Calculated properties

When Ir(acac)(CO)2 + TiCl4 → IrCl(CO)2 + Ti(acac)Cl3 (gas phase) (acac: acetylacetonate) is calculated with PW6B95-D3(BJ)//ωB97X-D3(BJ) (remark: not checked against measurements), the enthalpy of the singlet transition state for step 2 of 2 relative to the separated reactants at 298 K is -46.3 kJ mol⁻¹.